DFT results

Crystal; Symmetry; Method; Remark; ΔH_f [eV atom⁻¹]
ordered Hf₀.₅Zr₀.₅SSe; No. 12; BEEF-vdW; -; -1.48
Sn₂NbTe₃SSe₂; No. 8; HSE06+D3(BJ); -; -0.41
PtPd₅C₂; No. 5; r²SCAN+rVV10; -; 0.16
Al₅Ir₂Ti; No. 139; vdW-DF-cx; -; -0.65
CrB-type YGe; No. 63; HSE06; -; -1.00
SnY₄PTe₂; No. 10; LDA; -; -1.42
GeSc₂Te₄; No. 166; SevenNet-l3i5 (machine-learned potential); doubtful: it includes the strain energy of another functional's geometry; -0.32
RuGe₂; No. 123; r2SCAN; -; -0.15
MnNi5Ag6; Immm; SevenNet-0 (machine-learned potential); -; 0.21
Cd3CaO4; Cmmm; MACE-MPA-0 (machine-learned potential); -; -1.65
Zn₂Cd₅Se₃Te₄; No. 44; PBEsol; -; -0.30
NbCoSr₂O₆; No. 225; HSE06; -; -2.67
ZnHg₂PbTe₄; No. 160; HSE06; doubtful: it includes the strain energy of another functional's geometry; -0.20
SnRhTa₄; No. 97; optB86b-vdW; -; 0.01
Zn₃La₄; No. 148; PET-MAD-S 1.6 (machine-learned potential); -; -0.25
Cd2SnPbP3Bi; P1; PBEsol; -; 0.08